First-principles data

Si(100)-(2×1) with one OH and one H on each dimer, all OH on the same side of the dimer row, etch step (*Si)2(*SiH)Si(OH) + HCl(g) → (*Si)2SiCl(OH) + *SiH2 (HCl breaking the Si-Si dimer bond), 1.18 nm² cell / transition-state theory on rev-vdW-DF2//r2SCAN+rVV10 (remark: r2SCAN+rVV10 missed its lab check on barriers) / log10 of the rate of passing over the activation barrier in s⁻¹ per available site, gas reactant at 1 Torr, 25 °C -4.7 / log10 of the rate of passing over the activation barrier in s⁻¹ per available site, gas reactant at 1 Torr, 250 °C -1.6 / log10 of the rate of passing over the activation barrier in s⁻¹ per available site, gas reactant at 1 Torr, 600 °C 0.1 / common logarithm of the elementary-step rate constant in s⁻¹ at 25 °C, referenced to the adsorbed state -2.4 / common logarithm of the elementary-step rate constant in s⁻¹ at 250 °C, referenced to the adsorbed state 4.1 / common logarithm of the elementary-step rate constant in s⁻¹ at 600 °C, referenced to the adsorbed state 7.6
α-quartz SiO2(0001) with 9.7 F per nm², etch step (*O)SiF3 + HCl(g) → *OH + SiClF3(g) (HCl breaking the last Si-O back bond; once the site has reacted with 1 HF), 1.44 nm² cell / transition-state theory on HSE06-D3(BJ)//r2SCAN+rVV10 with a ωB97M-V cluster correction (remark: r2SCAN+rVV10 missed its lab check on barriers; a higher saddle may lie on the way) / log₁₀[r(1 Torr, 25 °C)/s⁻¹] for reaction from the gas phase (r per free site) -24.9 / log₁₀[r(1 Torr, 250 °C)/s⁻¹] for reaction from the gas phase (r per free site) -13.5 / log₁₀[r(1 Torr, 600 °C)/s⁻¹] for reaction from the gas phase (r per free site) -7.3 / decadic logarithm of the barrier-crossing rate constant in s⁻¹ from the adsorbed state at 25 °C -18.9 / decadic logarithm of the barrier-crossing rate constant in s⁻¹ from the adsorbed state at 250 °C -6.4